First-principles data

Compound  System  Functional  Remark  Relative energy of the initial state (zero: separated neutral dangling bond and H2O gas molecule) [eV]  Apparent reaction barrier measured from the isolated neutral dangling bond and gaseous H2O [eV]  Final-state energy relative to the isolated neutral dangling bond and gas-phase H2O [eV]
SiO2/Si(001) (model 2)  Si dangling bond (backed by three Si, a model of the Pb1 centre) near the interface, 1.1 Å into the Si from interface 2, total charge 0, reaction: Si• + H2O → Si-OH + H  LC-ωPBE  one path at one site in one model; the released atom ends up bonded, not free; not checked against measurements  0.22  1.38  0.44
Ge dangling bond with mixed back-bonding (two Si, one Ge) near SiO2-covered relaxed Si0.75Ge0.25(001)  0.9 Å into the Si0.75Ge0.25 from interface 1, total charge 0, reaction: Ge• + H2O → Ge-OH + H  RPBE  one path at one site in one model; the released atom ends up bonded, not free; not checked against measurements  0.63  1.41  0.82